Relaxed structures from a DFT study of Zn on Hf's site near the interface of amorphous HfO2 on amorphous InGa3Zn2O8

They can include metastable forms and reference structures, such as a clean host or a free molecule. Learned potentials proposed many of the starting structures, and made any amorphous part.

A periodic cell (Ga30Hf39In10O160Zn21, charge +3, net moment 1 μB), relaxed in r2SCAN:
260
Lattice="11 0 0 0 11 0 0 0 25.96" pbc="T T T"
Ga 0.77 4.92 0.198
O 6.207 8.631 0.308
O 0.554 1.301 0.382
O 4.36 5.851 0.643
O 4.349 0.044 0.653
Ga 1.858 9.315 0.682
O 0.384 8.18 0.843
Zn 4.662 1.973 0.882
O 10.172 5.95 1
O 3.511 8.491 0.976
In 9.71 2.363 1.103
O 1.76 5.515 1.696
Zn 7.252 1.079 1.798
O 7.075 5.652 1.817
Zn 6.937 7.67 1.927
In 9.91 9.747 1.902
Ga 4.684 9.76 2.004
O 1.147 10.397 2.02
Ga 1.373 1.319 2.125
O 3.059 2.102 2.059
Ga 0.513 6.82 2.288
O 0.438 2.985 2.409
O 8.791 7.96 2.393
O 9.259 0.723 2.474
O 5.837 2.218 2.484
O 8.701 3.596 2.538
Ga 8.873 5.505 2.519
In 3.52 6.681 2.507
O 6.442 10.441 2.534
Zn 2.59 3.868 2.651
Zn 6.014 4.177 2.858
O 1.804 7.938 3.04
O 5.216 7.966 2.961
O 4.221 4.796 3.397
O 3.641 10.356 3.438
O 10.568 5.795 3.543
Zn 4.234 1.292 3.556
Ga 1.819 9.745 3.744
Ga 0.144 4.064 3.901
O 10.315 9.581 4.023
O 1.24 0.771 4.092
Zn 8.21 2.75 4.233
O 8.177 6.054 4.261
Ga 6.857 10.568 4.302
In 9.056 7.941 4.543
In 10.172 0.614 4.607
O 1.845 4.107 4.558
O 6.628 3.678 4.832
Ga 5.529 7.88 4.772
O 3.288 6.692 4.884
O 7.133 8.868 4.914
O 8.081 0.846 5.041
O 10.092 3.005 5.04
O 3.757 2.2 5.15
Ga 3.417 4.873 5.195
O 5.694 0.234 5.588
Ga 7.243 5.237 5.574
O 1.721 9.287 5.551
O 5.85 6.383 5.733
In 2.026 1.425 5.969
Zn 5.215 2.917 6.119
Ga 2.71 7.872 6.11
O 4.522 8.596 6.285
O 9.797 7.933 6.478
O 10.966 0.388 6.596
Zn 0.116 9.335 6.699
Ga 10.519 3.473 6.83
Ga 7.183 0.648 6.85
O 4.151 4.468 6.85
Ga 4.669 10.343 6.857
O 1.205 2.837 7.242
O 8.031 5.134 7.231
O 10.629 5.248 7.185
O 3.073 0.098 7.328
O 6.444 2.242 7.443
Zn 5.663 7.22 7.426
Ga 9.201 6.601 7.607
O 2.022 7.438 7.738
O 8.504 10.67 7.744
O 9.331 2.429 7.752
O 6.039 10.505 8.093
Ga 9.99 0.703 8.216
O 7.448 7.585 8.2
Zn 0.955 5.868 8.336
In 7.763 3.547 8.656
O 0.466 9.816 8.655
Ga 4.235 4.649 8.771
Ga 7.553 9.363 8.79
Ga 2.263 10.371 8.848
O 4.563 6.64 8.884
Zn 1.771 2.671 9.009
Zn 5.455 1.587 9.083
O 3.804 2.847 9.136
O 10.243 6.88 9.23
Ga 2.884 7.401 9.443
O 6.061 4.599 9.515
O 3.556 9.195 9.47
O 2.404 5.454 9.611
O 1.96 0.79 9.939
Ga 10.774 8.697 10.006
O 9.917 0.977 10.08
O 7.153 2.035 10.063
In 6.359 6.619 10.149
O 8.983 9.298 10.12
O 6.42 8.902 10.35
O 8.866 4.165 10.473
O 4.826 0.624 10.598
O 1.412 7.872 10.603
Ga 9.563 5.88 10.701
Ga 4.832 9.829 10.745
O 1.146 3.141 10.752
Ga 8.29 0.921 10.996
Zn 0.515 0.441 11.138
In 3.368 1.97 11.167
O 8.143 6.876 11.174
Ga 1.873 4.792 11.422
Zn 7.233 3.483 11.544
Ga 7.943 8.824 11.649
O 3.585 4.006 11.671
O 10.994 5.329 11.694
O 5.113 6.687 11.83
O 0.114 9.608 11.857
In 10.277 3.131 11.99
O 7.646 10.682 12.187
O 4.504 9.342 12.439
O 8.353 2.092 12.492
Ga 4.763 5.066 12.507
Ga 1.166 8.056 12.494
O 0.036 1.297 12.835
O 2.13 6.34 12.823
O 2.896 0.958 12.929
O 6.272 4.148 12.996
Zn 5.716 8.017 13.192
O 1.344 3.767 13.309
O 10.609 7.418 13.404
O 7.602 8.268 13.351
Zn 10.396 10.408 13.468
Zn 3.426 10.208 13.681
O 9.751 4.169 13.817
Hf 0.26 5.529 13.864
Hf 7.428 0.826 14.065
Hf 1.616 1.995 14.051
O 2.115 8.631 14.075
O 4.308 5.254 14.352
Zn 8.956 7.515 14.494
O 5.754 2.051 14.699
Hf 3.184 6.928 14.693
O 8.915 10.689 14.716
O 4.944 7.931 14.968
Hf 5.729 4.035 15.052
O 0.475 10.691 15.101
O 8.494 2.141 15.343
O 6.097 10.625 15.26
O 1.675 5.677 15.375
O 3.088 2.504 15.464
O 7.322 5.067 15.64
O 10.081 5.951 15.616
O 3.248 10.608 15.589
O 0.467 2.129 15.734
Hf 9.128 4.1 15.793
Hf 9.949 0.833 16.104
Hf 4.588 1.012 16.063
O 7.995 7.944 16.117
Hf 1.558 9.442 16.208
Hf 6.18 8.864 16.377
O 2.763 7.697 16.588
O 10.998 8.079 16.768
Hf 1.83 2.984 17.105
O 5.413 3.985 17.082
O 10.944 4.079 17.051
Hf 0.675 6.165 17.08
O 10.076 10.362 17.511
O 5.912 1.233 17.58
O 5.546 7.15 17.559
O 8.464 4.241 17.749
Hf 9.124 8.488 17.726
Hf 6.87 5.547 17.847
O 9.512 1.78 17.919
O 3.458 1.869 17.857
O 4.92 9.675 17.913
O 7.464 9.691 17.9
O 2.179 4.779 18.015
O 1.988 10.053 18.035
Hf 3.777 7.957 18.397
O 1.025 1.814 18.57
O 8.28 6.842 18.693
Hf 5.22 2.85 18.824
Hf 10.071 3.585 18.912
O 10.764 5.733 18.941
O 1.696 7.379 18.875
Hf 6.301 10.954 19.105
Hf 9.998 0.338 19.289
Hf 2.584 0.585 19.299
O 6.188 4.665 19.529
O 10.129 8.571 19.638
O 3.872 6.344 19.657
O 6.854 2.056 19.79
O 4.547 0.941 19.939
Hf 1.78 5.536 19.922
O 3.235 9.222 20.084
O 8.246 10.749 20.132
O 8.891 4.509 20.309
Hf 1.108 8.729 20.265
O 0.698 10.764 20.301
O 0.706 3.88 20.393
Hf 9.476 6.494 20.44
O 9.825 2.014 20.485
O 4.134 3.504 20.462
O 5.923 9.749 20.883
O 2.321 1.667 21.087
Hf 7.5 3.334 21.204
O 0.424 6.906 21.21
Hf 4.686 5.373 21.276
O 7.989 7.691 21.294
Hf 0.494 2.23 21.584
Hf 7.701 9.564 21.667
O 2.614 5.76 21.78
Hf 4.218 9.062 21.906
Hf 4.103 2.082 22.036
O 6.6 4.965 22.066
O 5.27 7.259 22.056
O 2.074 8.688 22.257
O 9.75 10.231 22.444
O 4.076 0.005 22.492
O 6.106 2.24 22.489
O 9.148 5.809 22.483
O 8.566 2.94 22.921
O 4.148 4.076 22.947
Hf 7.24 6.653 22.997
Hf 1.478 6.842 23.107
O 9.377 0.256 23.19
O 0.71 0.901 23.219
O 0.326 3.447 23.177
O 7.975 0.273 23.259
Zn 0.953 10.003 23.474
O 7.316 8.773 23.58
Hf 9.569 4.426 23.934
O 0.074 8.292 23.89
O 4.386 9.009 24.03
O 3.17 1.807 24.093
Hf 7.037 2.212 24.344
O 3.033 6.551 24.377
O 5.804 6.07 24.525
O 5.963 0.385 24.6
O 0.243 5.877 24.55
Hf 3.933 10.951 24.574
Hf 1.203 2.213 24.684
O 8.421 6.41 24.782
Hf 4.051 4.559 24.865
O 2.088 10.196 25.076
O 8.03 3.8 25.196
Hf 7.288 9.965 25.2
O 5.406 3.112 25.427
Hf 4.579 7.508 25.374
Hf 10.011 7.513 25.377
O 2.245 3.909 25.465
O 10.613 3.537 25.583
O 8.005 1.087 25.945
Zn 7.047 5.295 25.904
O 9.095 9.351 25.883

A periodic cell (Ga30Hf39In10O160Zn21, charge +4), relaxed in r2SCAN:
260
Lattice="11 0 0 0 11 0 0 0 25.96" pbc="T T T"
Ga 0.773 4.923 0.204
O 6.205 8.652 0.306
O 0.557 1.306 0.385
O 4.345 0.053 0.647
O 4.367 5.857 0.637
Ga 1.855 9.322 0.673
Zn 4.664 1.981 0.879
O 0.387 8.181 0.855
O 10.178 5.95 1.004
O 3.509 8.498 0.968
In 9.713 2.368 1.107
O 1.766 5.516 1.703
Zn 7.255 1.079 1.798
O 7.077 5.656 1.819
Zn 6.938 7.675 1.919
In 9.91 9.742 1.909
Ga 4.691 9.759 1.994
O 1.15 10.398 2.022
Ga 1.375 1.32 2.125
O 3.062 2.104 2.059
Ga 0.521 6.823 2.296
O 0.445 2.989 2.414
O 8.791 7.949 2.398
O 9.261 0.725 2.475
O 5.841 2.222 2.482
O 8.704 3.601 2.539
Ga 8.877 5.512 2.52
In 3.525 6.682 2.497
O 6.442 10.446 2.539
Zn 2.593 3.868 2.659
Zn 6.019 4.18 2.853
O 5.217 7.966 2.956
O 1.815 7.937 3.05
O 4.226 4.799 3.401
O 3.652 10.358 3.434
Zn 4.239 1.295 3.544
O 10.573 5.799 3.549
Ga 1.835 9.746 3.739
Ga 0.151 4.069 3.904
O 10.3 9.58 4.034
O 1.241 0.767 4.094
Zn 8.212 2.752 4.226
O 8.183 6.044 4.271
Ga 6.857 10.564 4.306
In 9.045 7.938 4.547
In 10.17 0.617 4.598
O 1.851 4.108 4.572
O 6.628 3.669 4.845
Ga 5.518 7.872 4.769
O 3.306 6.702 4.89
O 7.122 8.862 4.92
O 8.078 0.852 5.042
O 10.098 3.001 5.037
O 3.763 2.183 5.15
Ga 3.424 4.883 5.198
O 5.706 0.229 5.608
Ga 7.241 5.233 5.577
O 1.724 9.294 5.551
O 5.847 6.376 5.735
In 2.026 1.421 5.962
Zn 5.213 2.916 6.112
Ga 2.711 7.878 6.109
O 4.526 8.597 6.299
O 9.787 7.93 6.487
O 10.956 0.383 6.596
Zn 0.107 9.335 6.68
Ga 7.181 0.664 6.844
Ga 10.517 3.461 6.825
O 4.147 4.458 6.862
Ga 4.67 10.344 6.866
O 1.2 2.822 7.247
O 8.019 5.136 7.243
O 10.623 5.235 7.187
O 3.073 0.099 7.333
Zn 5.654 7.213 7.423
O 6.422 2.244 7.466
Ga 9.205 6.589 7.605
O 9.313 2.424 7.742
O 2.031 7.426 7.739
O 8.485 10.667 7.738
O 6.013 10.53 8.136
Ga 9.976 0.7 8.201
O 7.433 7.579 8.216
Zn 0.969 5.849 8.312
O 0.473 9.794 8.648
In 7.76 3.545 8.655
Ga 4.239 4.634 8.779
Ga 7.547 9.362 8.782
Ga 2.261 10.356 8.839
O 4.571 6.628 8.898
Zn 1.781 2.639 9.004
Zn 5.458 1.557 9.096
O 3.819 2.822 9.157
O 10.24 6.861 9.235
Ga 2.889 7.388 9.44
O 6.064 4.586 9.549
O 3.558 9.189 9.483
O 2.411 5.435 9.6
O 1.97 0.767 9.945
Ga 10.781 8.671 9.987
O 9.915 0.968 10.066
O 7.152 2.01 10.062
In 6.37 6.617 10.144
O 8.992 9.286 10.099
O 6.433 8.899 10.362
O 8.862 4.151 10.479
O 4.84 0.633 10.644
O 1.417 7.852 10.603
Ga 9.567 5.864 10.704
Ga 4.846 9.826 10.725
O 1.173 3.119 10.752
Ga 8.301 0.906 10.999
Zn 0.507 0.403 11.116
In 3.343 1.969 11.191
O 8.152 6.871 11.195
Ga 1.878 4.784 11.406
Zn 7.217 3.475 11.534
Ga 7.975 8.817 11.632
O 3.588 4.011 11.676
O 0.003 5.303 11.687
O 5.126 6.702 11.842
O 0.097 9.58 11.857
In 10.28 3.12 11.99
O 7.689 10.655 12.2
O 4.554 9.366 12.448
O 8.329 2.083 12.489
Ga 4.759 5.073 12.517
Ga 1.154 8.036 12.489
O 0.004 1.273 12.798
O 2.127 6.318 12.827
O 2.876 0.916 12.932
O 6.276 4.16 12.986
Zn 5.735 8.014 13.184
O 1.321 3.709 13.317
O 10.599 7.383 13.398
O 7.622 8.26 13.353
Zn 10.386 10.405 13.464
Zn 3.43 10.194 13.681
O 9.737 4.161 13.813
Hf 0.273 5.491 13.864
Hf 7.421 0.823 14.08
Hf 1.565 1.924 14.072
O 2.119 8.626 14.051
O 4.319 5.257 14.362
Zn 8.982 7.473 14.528
O 5.738 2.053 14.698
Hf 3.178 6.92 14.699
O 8.924 10.685 14.724
O 4.948 7.936 14.943
Hf 5.757 4.042 15.049
O 0.529 10.773 15.071
O 6.098 10.623 15.249
O 8.465 2.135 15.347
O 1.676 5.662 15.38
O 3.036 2.449 15.462
O 7.346 5.074 15.629
O 10.081 5.949 15.606
O 3.271 10.574 15.581
O 0.391 2.196 15.727
Hf 9.142 4.083 15.803
Hf 9.938 0.843 16.114
Hf 4.575 1.018 16.066
O 7.997 7.95 16.108
Hf 1.546 9.458 16.207
Hf 6.173 8.868 16.38
O 2.749 7.708 16.577
O 10.991 8.088 16.741
Hf 1.814 3.001 17.1
O 5.418 3.989 17.068
O 10.941 4.11 17.068
Hf 0.681 6.178 17.09
O 5.534 7.154 17.538
O 10.114 10.366 17.503
O 5.903 1.237 17.577
O 8.458 4.243 17.746
Hf 9.128 8.499 17.733
Hf 6.872 5.557 17.844
O 9.498 1.786 17.918
O 3.455 1.896 17.856
O 4.929 9.677 17.907
O 7.473 9.701 17.88
O 2.181 4.793 18.014
O 2.017 10.076 18.006
Hf 3.767 7.966 18.395
O 1.015 1.822 18.549
O 8.278 6.854 18.685
Hf 5.214 2.862 18.821
Hf 10.064 3.595 18.922
O 10.761 5.749 18.944
O 1.69 7.392 18.869
Hf 6.299 10.964 19.114
Hf 10.001 0.345 19.29
Hf 2.578 0.603 19.296
O 6.175 4.684 19.518
O 10.13 8.581 19.635
O 3.865 6.362 19.655
O 6.843 2.066 19.794
O 4.539 0.948 19.935
Hf 1.776 5.54 19.926
O 3.234 9.229 20.076
O 8.238 10.754 20.091
O 8.881 4.52 20.306
Hf 1.114 8.733 20.282
O 0.712 10.766 20.278
O 0.699 3.885 20.386
Hf 9.475 6.504 20.447
O 9.822 2.021 20.48
O 4.13 3.513 20.458
O 5.938 9.771 20.89
O 2.307 1.684 21.083
Hf 7.5 3.342 21.213
O 0.429 6.907 21.213
Hf 4.692 5.384 21.269
O 7.994 7.704 21.292
Hf 0.478 2.24 21.598
Hf 7.739 9.586 21.671
O 2.618 5.753 21.783
Hf 4.231 9.074 21.898
Hf 4.09 2.088 22.033
O 5.271 7.266 22.048
O 6.601 4.976 22.058
O 2.075 8.692 22.254
O 9.739 10.226 22.419
O 4.078 0.017 22.486
O 6.097 2.255 22.498
O 9.151 5.818 22.48
O 8.564 2.957 22.924
O 4.156 4.087 22.942
Hf 7.244 6.666 22.994
Hf 1.481 6.85 23.118
O 9.367 0.244 23.242
O 7.959 0.292 23.246
O 0.702 0.914 23.218
O 0.326 3.462 23.18
Zn 0.9 10.013 23.476
O 7.316 8.778 23.576
Hf 9.567 4.44 23.945
O 0.09 8.287 23.91
O 4.383 9.017 24.019
O 3.164 1.816 24.081
Hf 7.045 2.216 24.354
O 3.039 6.556 24.377
O 5.811 6.082 24.522
O 5.952 0.394 24.616
O 0.246 5.877 24.556
Hf 3.919 10.956 24.564
Hf 1.2 2.222 24.689
O 8.429 6.404 24.779
Hf 4.053 4.572 24.873
O 2.076 10.205 25.067
O 8.034 3.8 25.209
Hf 7.302 9.977 25.19
O 5.406 3.122 25.426
Hf 4.586 7.523 25.366
Hf 10.014 7.511 25.389
O 2.25 3.914 25.468
O 10.615 3.54 25.586
O 8.007 1.085 25.944
Zn 7.046 5.299 25.905
O 9.093 9.344 25.896

A periodic cell (Ga30Hf39In10O160Zn21, charge +3, net moment 1 μB), relaxed in HSE06:
260
Lattice="11 0 0 0 11 0 0 0 25.96" pbc="T T T"
Ga 0.763 4.923 0.18
O 6.189 8.638 0.309
O 0.56 1.312 0.404
O 4.367 0.048 0.646
O 4.347 5.859 0.63
Ga 1.843 9.323 0.684
Zn 4.658 1.978 0.889
O 0.368 8.194 0.856
O 10.171 5.959 0.989
O 3.497 8.499 0.962
In 9.735 2.366 1.13
O 1.751 5.513 1.677
Zn 7.253 1.079 1.803
O 7.08 5.645 1.815
Zn 6.925 7.662 1.93
In 9.887 9.733 1.912
Ga 4.69 9.758 1.99
O 1.142 10.391 2.037
Ga 1.374 1.312 2.145
O 3.053 2.103 2.072
Ga 0.51 6.813 2.278
O 0.448 2.977 2.44
O 8.777 7.951 2.402
O 9.266 0.721 2.462
O 5.835 2.225 2.483
O 8.714 3.594 2.541
Ga 8.873 5.506 2.522
In 3.514 6.685 2.469
O 6.434 10.449 2.546
Zn 2.58 3.873 2.662
Zn 6.009 4.178 2.871
O 5.198 7.96 2.948
O 1.81 7.919 3.032
O 4.212 4.822 3.393
O 3.643 10.349 3.423
O 10.567 5.785 3.521
Zn 4.23 1.294 3.557
Ga 1.842 9.729 3.732
Ga 0.147 4.07 3.913
O 10.251 9.581 4.024
O 1.226 0.761 4.109
Zn 8.218 2.758 4.246
O 8.193 6.043 4.272
Ga 6.847 10.552 4.311
In 10.164 0.596 4.608
O 1.849 4.174 4.559
In 9.007 7.948 4.551
O 6.632 3.688 4.84
Ga 5.46 7.851 4.768
O 3.357 6.753 4.888
O 7.081 8.843 4.897
O 8.078 0.837 5.034
O 10.098 3.014 5.05
O 3.743 2.167 5.165
Ga 3.422 4.927 5.186
O 1.698 9.273 5.53
O 5.7 0.232 5.597
Ga 7.249 5.244 5.584
O 5.864 6.389 5.749
In 2.016 1.405 5.976
Zn 5.198 2.928 6.118
Ga 2.716 7.899 6.121
O 4.518 8.613 6.302
O 9.78 7.928 6.469
O 10.937 0.379 6.598
Zn 0.102 9.332 6.702
Ga 7.17 0.659 6.849
Ga 10.521 3.476 6.836
O 4.132 4.481 6.837
Ga 4.672 10.354 6.867
O 1.186 2.799 7.247
O 8.042 5.14 7.236
O 10.637 5.244 7.197
O 3.06 0.08 7.323
O 6.441 2.252 7.443
Zn 5.676 7.245 7.431
Ga 9.209 6.6 7.608
O 2.037 7.435 7.737
O 8.485 10.683 7.745
O 9.319 2.45 7.757
O 6.035 10.515 8.1
Ga 9.962 0.726 8.201
O 7.451 7.596 8.207
Zn 0.953 5.889 8.346
In 7.759 3.562 8.665
O 0.489 9.797 8.656
Ga 4.24 4.67 8.758
Ga 7.557 9.367 8.791
O 4.566 6.655 8.887
Ga 2.266 10.376 8.858
Zn 1.79 2.676 9.011
Zn 5.468 1.61 9.094
O 3.812 2.872 9.143
O 10.24 6.88 9.232
Ga 2.888 7.408 9.445
O 6.062 4.627 9.484
O 3.55 9.203 9.491
O 2.413 5.461 9.613
O 1.973 0.8 9.943
Ga 10.784 8.701 10.006
O 9.91 0.966 10.061
O 7.159 2.061 10.075
O 8.992 9.294 10.114
In 6.356 6.626 10.153
O 6.425 8.915 10.348
O 8.869 4.173 10.481
O 4.826 0.634 10.594
O 1.413 7.865 10.604
O 1.126 3.158 10.745
Ga 9.56 5.885 10.703
Ga 4.84 9.841 10.743
Ga 8.299 0.945 10.996
Zn 0.509 0.453 11.123
In 3.381 1.974 11.165
O 8.139 6.882 11.155
Ga 1.87 4.796 11.415
Zn 7.269 3.497 11.577
Ga 7.945 8.839 11.634
O 3.572 3.998 11.685
O 10.994 5.345 11.697
O 5.126 6.672 11.834
O 0.129 9.612 11.848
In 10.3 3.145 12.01
O 7.658 10.702 12.179
O 4.52 9.355 12.435
O 8.388 2.098 12.493
Ga 4.753 5.06 12.512
Ga 1.17 8.056 12.492
O 0.068 1.306 12.833
O 2.131 6.345 12.827
O 2.918 0.976 12.927
O 6.253 4.135 13.002
Zn 5.724 8.021 13.185
O 1.339 3.781 13.307
O 7.61 8.279 13.327
O 10.618 7.429 13.408
Zn 10.433 10.421 13.47
Zn 3.428 10.211 13.673
O 9.757 4.183 13.814
Hf 0.267 5.544 13.863
Hf 1.645 2.015 14.043
Hf 7.448 0.82 14.069
O 2.125 8.634 14.069
O 4.311 5.261 14.353
Zn 8.956 7.537 14.482
O 5.782 2.05 14.71
Hf 3.19 6.935 14.692
O 8.934 10.694 14.71
O 4.953 7.928 14.963
Hf 5.719 4.031 15.059
O 0.475 10.666 15.123
O 8.528 2.134 15.342
O 6.111 10.625 15.265
O 3.12 2.525 15.45
O 1.678 5.694 15.375
O 7.317 5.048 15.647
O 10.087 5.948 15.614
O 3.25 10.622 15.588
O 0.508 2.107 15.729
Hf 9.133 4.101 15.787
Hf 9.97 0.826 16.108
Hf 4.602 1.011 16.057
O 8.003 7.951 16.114
Hf 1.578 9.437 16.222
Hf 6.184 8.852 16.382
O 2.785 7.708 16.585
O 0.009 8.075 16.78
O 10.949 4.066 17.034
Hf 1.848 2.996 17.089
O 5.422 3.975 17.093
Hf 0.667 6.154 17.079
O 10.059 10.355 17.517
O 5.907 1.213 17.586
O 5.564 7.125 17.555
O 8.483 4.231 17.742
Hf 9.127 8.48 17.727
O 3.464 1.873 17.839
O 9.532 1.766 17.924
Hf 6.881 5.517 17.852
O 4.927 9.638 17.918
O 7.459 9.671 17.908
O 2.169 4.783 18.006
O 1.983 10.059 18.05
Hf 3.795 7.915 18.4
O 1.044 1.852 18.564
O 8.287 6.827 18.692
Hf 5.225 2.827 18.828
Hf 10.091 3.57 18.909
O 10.769 5.716 18.941
O 1.707 7.359 18.863
Hf 6.287 10.928 19.105
Hf 9.98 0.321 19.297
Hf 2.562 0.615 19.285
O 6.22 4.62 19.535
O 3.876 6.292 19.644
O 10.133 8.559 19.632
O 6.843 2.028 19.8
O 4.528 0.926 19.923
Hf 1.778 5.53 19.919
O 3.248 9.15 20.081
O 8.236 10.73 20.14
Hf 1.117 8.724 20.242
O 8.902 4.489 20.306
O 0.697 10.757 20.285
O 0.707 3.878 20.401
Hf 9.475 6.479 20.435
O 9.849 1.997 20.477
O 4.153 3.49 20.47
O 5.913 9.744 20.888
O 2.316 1.67 21.086
Hf 7.472 3.347 21.188
O 0.426 6.904 21.201
Hf 4.667 5.364 21.293
O 7.994 7.686 21.3
Hf 0.494 2.232 21.592
Hf 7.684 9.551 21.671
O 2.611 5.774 21.775
Hf 4.208 9.056 21.904
Hf 4.099 2.073 22.038
O 6.582 4.972 22.068
O 5.261 7.259 22.052
O 2.058 8.695 22.246
O 4.061 -0.001 22.49
O 6.096 2.246 22.488
O 9.134 5.8 22.478
O 9.739 10.243 22.46
O 8.544 2.946 22.908
O 4.124 4.069 22.944
Hf 7.234 6.652 22.996
Hf 1.465 6.851 23.102
O 9.368 0.237 23.198
O 0.706 0.906 23.223
O 0.313 3.438 23.19
O 8.007 0.26 23.26
Zn 0.97 10.005 23.479
O 7.307 8.774 23.581
Hf 9.558 4.417 23.927
O 0.086 8.293 23.908
O 4.366 9.009 24.025
O 3.163 1.8 24.096
Hf 7.024 2.214 24.337
O 3.025 6.549 24.369
O 0.232 5.874 24.541
O 5.794 6.073 24.525
O 5.96 0.378 24.567
Hf 3.935 10.952 24.572
Hf 1.199 2.209 24.693
O 8.418 6.412 24.774
Hf 4.04 4.565 24.856
O 2.086 10.214 25.09
O 8.021 3.797 25.182
Hf 7.277 9.972 25.205
O 5.392 3.118 25.42
Hf 4.569 7.513 25.364
Hf 10.008 7.509 25.381
O 2.236 3.909 25.454
O 10.602 3.533 25.593
O 7.976 1.073 25.939
Zn 7.05 5.292 25.898
O 9.078 9.34 25.894
